Simulation summary

Within DFT-r2SCAN, RbLiZnO2 (space group C2/m, no. 12) is found to have an E_f of -1.68 eV per atom.

ScZrPt (space group Fmmm, no. 69) was studied in DFT-r2SCAN, where its E_f equals -0.86 eV per atom.

Within DFT-r2SCAN, Cu11Sb3 (space group Amm2, no. 38) is found to have an E_f of 0.09 eV per atom.

Sr2Ir (space group I4/mcm, no. 140) was studied in DFT-PBE, where its E_f equals -0.09 eV per atom.

Within DFT-PBE, Ba2Pt (space group Cmcm) is found to have an E_f of -0.53 eV per atom.

Within DFT-r2SCAN, KPbBiF6 (space group Cmcm, no. 63) is found to have an E_f of -2.70 eV per atom.

Within vdW-DF-cx, SrGeCl4 (space group P21, no. 4) is found to have an E_f of -1.81 eV per atom.

CsLu2In8 (space group P4/mmm, no. 123) (without spin polarization) was studied in DFT-PBE, where its E_f equals -0.23 eV per atom.

ThAuSi (space group P-6m2, no. 187) was studied in DFT-r2SCAN, where its E_f equals -0.85 eV per atom.

BaLu2In3 (space group I4/mmm, no. 139) was studied in DFT-PBE, where its E_f equals -0.28 eV per atom.

Within DFT-r2SCAN, RaBaPtTe (space group F-43m) is found to have an E_f of -1.22 eV per atom.

Within DFT-r2SCAN, AlWReO8 (space group P2/m) is found to have an E_f of -2.27 eV per atom.

Within DFT-PBE, CsCaNi4As4 (space group P4/mmm) is found to have an E_f of -0.52 eV per atom.

Pd2TiAl (space group P63/mmc, no. 194) was studied in DFT-r2SCAN, where its E_f equals -0.69 eV per atom.

Within DFT (LDA), thorium oxytelluride (space group P4/nmm, no. 129) is found to have an E_f of -2.84 eV per atom.

Within DFT-r2SCAN, Pr2ThCo4I (space group P-6m2, no. 187) is found to have an E_f of -0.38 eV per atom.

Within DFT-PBE, Ca2Pt (space group Pnnm, no. 58) is found to have an E_f of -0.69 eV per atom.

Ra5Cl2F8 (space group R3m, no. 160) was studied in DFT-r2SCAN, where its E_f equals -3.80 eV per atom.

Within DFT-r2SCAN, rubidium hexafluorozirconate (space group Fm-3m, no. 225) is found to have an E_f of -3.62 eV per atom.

cesium silver antimony chloride double perovskite (space group Fm-3m, no. 225) was studied in r2SCAN+rVV10, where its E_f equals -1.59 eV per atom.

Within DFT-r2SCAN, Ce2N2BrCl (space group P4mm, no. 99) is found to have an E_f of -2.05 eV per atom.

Within DFT-r2SCAN, Li2BaCaH6 (space group Cm) is found to have an E_f of -0.57 eV per atom.

magnesia (space group Fm-3m, no. 225) was studied in DFT-r2SCAN, where its E_f equals -2.97 eV per atom. In experiments on it, the formation enthalpy is -603 kJ/mol (from combustion enthalpy of the element).

Within DFT-r2SCAN, LiSbO3 (space group Fddd) is found to have an E_f of -1.79 eV per atom.

Within r2SCAN+rVV10, rocksalt zirconium monoxide is found to have an E_f of -2.52 eV per atom.

Within r2SCAN+rVV10, CsLuMgSe3 (space group Cmcm) is found to have an E_f of -1.79 eV per atom.

Within r2SCAN+rVV10, TlCdAsS3 (space group Pmn21, no. 31) is found to have an E_f of -0.44 eV per atom.

Within r2SCAN+rVV10, CsBaGaTe3 (space group Cmcm, no. 63) is found to have an E_f of -1.22 eV per atom.

aluminium vanadate (space group Cmcm, no. 63) was studied in DFT-r2SCAN, where its E_f equals -2.84 eV per atom.

hafnium selenite (space group Pa-3, no. 205) was studied in DFT-r2SCAN, where its E_f equals -1.80 eV per atom.

Pt3In2 (space group P63/mmc, no. 194) was studied in DFT-PBE, where its E_f equals -0.48 eV per atom.

3R-tantalum diselenide (space group R3m, no. 160) was studied in rev-vdW-DF2, where its E_f equals -0.81 eV per atom.